According to RPBE//r2SCAN+rVV10, the removal of one surface atom as H2O(g) on initially bare anatase TiO2(001), after adsorbing 7.0 HF per nm² (1.28 nm² cell) (remark: not checked against measurements; a rebuilt layer, which a real surface needn't reach; an upper bound; the starting surface has a lower form) has a removal energy (at the easiest site found, with any ligands taken from the surface) of 0.41 eV.